DFT results

Within r2SCAN, P transport along the (10-11)/[1-210] symmetric tilt grain boundary in hexagonal close-packed Ru (remark: this method missed its lab check) is found to have an E_m of the substitutional P–Ru vacancy pair along [1-210] of 2.08 eV, an E_m of the substitutional P–Ru vacancy pair along [10-1-2] of 2.45 eV, an E_m^[1-210] (P interstitial/interstitialcy) of 1.34 eV and an E_m^[10-1-2] (P interstitial/interstitialcy) of 2.60 eV. Within PBEsol, P diffusion along the coincidence interface of Ru(0001) with O-terminated α-quartz SiO2(0001) (13:4 supercell match, relative rotation 13.9°, with the strain (-0.9% and -0.9%) applied to SiO2) (remark: the same calculation in r2SCAN missed its lab check; an idealized interface) is found to have an E_m of the substitutional P–Ru vacancy pair along [2-1-10] of 2.71 eV, an E_m of the substitutional P–Ru vacancy pair along [01-10] of 2.71 eV, an E_m^[2-1-10] (P interstitial/interstitialcy) of 2.59 eV and an E_m^[01-10] (P interstitial/interstitialcy) of 2.59 eV.